Computed values

Formula	Space group	System	Theory	Remark	Formation energy [eV]
Hf3Zr2C2N3	Cm	neutral Hf vacancy (site 1 of 3), 30-atom cell, from the pure elements	PET-OMat-S (machine-learned potential)	-	4.76
AgZn₂InSe₄	P1	neutral indium-site vacancy, 32-atom host supercell, chemical potentials taken from the elemental phases	PBE	-	2.83
NaBaCeAsO6	F-43m	neutral Ce-on-Ba antisite, 40-atom cell, from the pure elements	PBEsol	-	-0.18
ZnGePAs	R3m	neutral phosphorus-site vacancy, 28-atom host supercell, chemical potentials taken from the elemental phases	LDA	doubtful: it includes the strain energy of another functional's geometry	1.50
SrCu₂O₃	Cmmm	neutral oxygen-site vacancy (6-fold site), 36-atom host supercell, chemical potentials taken from the elemental phases	SevenNet-l3i5 (machine-learned potential)	-	2.66
Re₂N	P6₃/mmc	neutral boron at an interstitial site, 24-atom supercell, N-rich conditions	r2SCAN	doubtful: it includes the strain energy of another functional's geometry	2.45
WMo₃N₄	P6̄m2	neutral molybdenum antisite on the tungsten site, 32-atom host supercell, chemical potentials taken from the elemental phases	RPBE	doubtful: it includes the strain energy of another functional's geometry	-0.30
CSi₃	P3m1	neutral silicon-site vacancy (site 5 of 6), in-plane strain: -0.5% biaxial, plane: (0001), cell size: 32 atoms, μ_Si at the Si-rich limit	PBEsol	doubtful	0.00